formula; symmetry; case; theory; remark; result
(110) RuWTi2 surface; P4/mmm; film 4.3 angstroms in thickness; r2SCAN+SOC; -; surface energy 2.6 J/m2
geikielite (magnesium metatitanate); R-3; H dopant on an O site (H_O), 1/24 substitution; PBEsol; -; "net spin moment of the cell 1 μB; largest spin moment on one atom 0.340 μB"
Ta2W3; R-3m; (10-11) surface, 15.0 Å film; r²SCAN; -; work function 3.6 eV
VAlO3; C2/m; -; PBEsol; -; largest spin moment on one atom 1.822 μB
(110) IrTi3 surface; Fm-3m; film 4.4 angstroms in thickness; rev-vdW-DF2; doubtful: it includes the strain energy of another functional's geometry; surface energy 2.2 J/m2
(001) cubic dizirconium carbide surface; -; film 7.0 angstroms in thickness; r²SCAN; -; surface energy 1.8 J/m2
(311) Cu3Au-type Ir3Nb surface; -; film 7.0 angstroms in thickness; SCAN+rVV10; -; density of states within about 0.2 eV of the Fermi level 0.916 states/eV per atom
SnBe2SiAs4; I-4; -; DD-RSH-CAM; -; "calculated widest gap near the Fermi level 1.296 eV; calculated gap between filled and empty levels 1.296 eV"
In4Ag15Au; P4/mmm; neutral vacant Ag site (Vac_Ag) (site 5 of 6), calculated in a cell of 40 atoms; r²SCAN; -; "mean outward shift of the defect site's first shell of neighbours -0.043 Å; largest shift of a host atom 0.111 Å"
(10-10) CoRuTa surface; P6_3/mmc; film 10.9 angstroms in thickness; MACE-MPA-0 (machine-learned potential); -; surface energy 2.8 J/m2
PtSnNbS6; P3m1; neutral vacant S site (Vac_S) (site 2 of 6), calculated in a cell of 36 atoms; rev-vdW-DF2; -; density of states within about 0.4 eV of the Fermi level 0.236 states/eV per atom
Ga2AlFe9; P-3m1; -; SevenNet-l3i5 (machine-learned potential); -; "transverse speed of sound in a polycrystal 2.753 km/s; elastic Debye temperature 401.1 K"
ZnAgCuPt6; Fmm2; -; r2SCAN+SOC; -; calculated band gap 0.0 eV
WNbCu6Te8; P-4m2; neutral Nb on the Te site (Nb_Te) (next to 3 Cu and 1 Nb), 32-atom cell, chemical potentials of the pure elements; r²SCAN; -; defect formation energy 4.4 eV
BiLuO4; C2/c; -; HSE06; -; shortest distance between two atoms 2.006 Å
CdHgZn2S4; P-42m; -; HSE06; -; "calculated widest gap near the Fermi level 2.007 eV; calculated gap between filled and empty levels 2.007 eV"
(11-20) HgZrS2 surface; R-3m; film 5.4 angstroms in thickness; HSE06; -; "mean distance to the nearest neighbour 2.701 Å; distance between the film's outermost nuclei 3.899 Å; shortest distance between two atoms 2.384 Å"
Y2Rh4AlGe3; P-4m2; -; PET-OMAD-S (machine-learned potential); -; "shear modulus (Hill average) 31.28 GPa; Young's modulus (Hill average) 87.39 GPa; elastic constant C11 168.3 GPa; elastic constant C12 115.3 GPa; elastic constant C13 134.5 GPa; elastic constant C33 176.3 GPa"
SnTi3; Pm-3m; Mn dopant on a Ti site (Mn_Ti), 1/24 substitution; rev-vdW-DF2; doubtful: the result may owe much to the strain of another method's geometry; net spin moment of the cell 2.476 μB
Sn2Si4C5Ge; P2; neutral Sn interstitial (Sn_i), 48-atom cell, chemical potentials of the pure elements; TM; doubtful: it includes the strain energy of another functional's geometry; defect formation energy 4.9 eV
MgGa; P-6m2; In substituting for Ga, 1 in 18; LDA; doubtful; density of states within about 0.4 eV of the Fermi level 0.341 states/eV per atom
beta-B3Si; -; Cr dopant on a B site (Cr_B) (site 2 of 4), 1/24 substitution; r2SCAN+rVV10; -; substitution energy 4.0 eV
Zn3Hg2S4Se; Cm; Cl dopant on a S site (Cl_S) (site 3 of 4), 1/20 substitution; r²SCAN; -; substitution energy 0.4 eV
Cs4Mg2Pb2AsP3; Fmm2; -; PBEsol; -; energy of formation -0.4 eV/atom